Calculated properties

Calculations on a-As36S33Se31 with r2SCAN+rVV10 (remark: a learned potential made the glass) yield a harmonic phonon specific heat at 100 K of 0.252 J/(g K), a harmonic phonon specific heat at 150 K of 0.310 J/(g K), a harmonic phonon specific heat at 200 K of 0.342 J/(g K), a harmonic phonon specific heat at 250 K of 0.361 J/(g K), a harmonic phonon specific heat at 300 K of 0.372 J/(g K) and a harmonic phonon specific heat at 400 K of 0.385 J/(g K).